Formula	Symmetry	Case	Theory	Remark	Result
TiTaIrRu5	Pmm2	on the lattice of TiTaIrCo5	PET-OMat-S (machine-learned potential)	-	bulk modulus 555 GPa
Mg5FeNi2O8	P4/mmm	-	PBEsol+DMFT	not the ground state	maximum PM-phase persistent d-shell moment 3.816 Bohr magnetons; maximum equal-time d-shell moment 3.838 Bohr magnetons
NbCu7	Fm-3m	-	HISS	-	magnetic moment 0.33 Bohr magnetons per atom
Li3AgI4	Amm2	-	DFT (LDA)	doubtful: it includes the strain energy of another functional's geometry	energy relative to the ordered I-42m structure -0.285 meV atom⁻¹
Ba2SrIn2As4	C2/m	+2.4% biaxial strain in the (001) plane	DFT (r2SCAN)	-	V/N 31.4 A^3/atom
Hf4CN3	Cmmm	on the lattice of Ti4CN3	revTPSS	-	average DOS within approximately ±0.2 eV of the Fermi level 0.221 states/eV per atom
La2RhPdB2N2	C222	-	DFT (r2SCAN)	-	V/N 14.2 A^3/atom
BeZn5Se2Te4	P3m1	-	GW (G0W0@r2SCAN)	-	theoretical min. direct gap 1.991 eV
AlMo	C2/m	-	r2SCAN+SOC	-	average DOS within approximately ±0.4 eV of the Fermi level 0.568 states/eV per atom
C3H5N9	P-1	-	HSE06+D3	-	unit-cell edge length a 4.888 Å; cell parameter along the b axis 5.880 Å; c-axis lattice parameter 12.11 Å; volumetric mass density 1.661 g/cm^3; mean nearest-neighbor separation 1.186 Å; d_min(H–first shell) 1.017 Å
B3P2As	Pmm2	-	GLLB-SC	-	theoretical VBM–CBM gap 1.64 eV
Ti2WAl	P4/mmm	-	PET-MAD-S 1.6 (machine-learned potential)	-	E_form -0.26 eV/atom
Cu4Ga4SeSTe6	Pm	-	PET-MAD-S 1.6 (machine-learned potential)	-	E_form -0.15 eV/atom
HgCd3Se2Te2	P3m1	-	DFT (PBEsol)	-	E_form -0.39 eV/atom
TaNbNi3	P4mm	-	DFT (r2SCAN)	-	average DOS within approximately ±0.2 eV of the Fermi level 0.512 states/eV per atom
Ti2Si2O7	C2/m	-	MS-B86bl	-	average DOS within approximately ±0.4 eV of the Fermi level 0.263 states/eV per atom; spin polarization P close to the Fermi level 99.37 %; max. atomic spin moment ms 0.892 Bohr magnetons
Fe2Au5Si	Pbam	-	PBEsol+SOC	not the ground state	average DOS within approximately ±0.4 eV of the Fermi level 0.900 states/eV per atom; max. atomic spin moment ms 2.954 Bohr magnetons; max. abs. orbital moment on a single atom 0.052 Bohr magnetons
LaHfNO2	Pmma	at 7.5 GPa	DFT (PBEsol)	-	hole effective mass (harmonic mean over directions) 0.567 m₀
InCr4NiSe8	F-43m	-	PBEsol+SOC	doubtful	magnetic moment 0.78 Bohr magnetons per atom
RuSnPb	Ima2	-	hybrid DFT (HSE06)	-	E_form 0.02 eV/atom
MgCdZn2O4	Cmmm	-	vdW-DF-cx	-	electron effective mass m* 0.18 m₀
La2Pd2Cd	P4/mbm	-	DFT (r2SCAN)	-	volumetric mass density 8.091 g/cm^3; mean nearest-neighbor separation 2.942 Å; unit-cell edge length a 7.903 Å; c-axis lattice parameter 3.963 Å; average Cd-site bond length (4 nearest neighbors) 3.115 Å
ScRuSn5	P4/mmm	-	vdW-DF2	-	V/N 26.8 A^3/atom
Ta8In	I4/mmm	-	DFT (LDA)	-	average DOS within approximately ±0.2 eV of the Fermi level 0.935 states/eV per atom